* Li3DyCuAg3 (P4mm): DFT (r2SCAN) (remark: 4f moments left out) net magnetization 0.00 μB per atom
* YCuSb2 (P4/nmm, #129): r²SCAN+rVV10 formation enthalpy -0.72 eV atom⁻¹
* zinc orthosilicate (R-3, #148): HSE06, on the structure from r²SCAN, of the electrons alone, at long wavelengths index of refraction calculated with HSE06 1.680, birefringence Δn calculated with HSE06 0.029 [measured: refractive index = 1.7 (willemite, at 589 nm), size of the birefringence = 0.03 (willemite, at 589 nm)]
* Ho2CuSb4 (Pccm, #49): r²SCAN+rVV10 max. eigenvalue of the ωp tensor 5.97 eV, difference between the maximum and minimum plasma frequencies 3.60 eV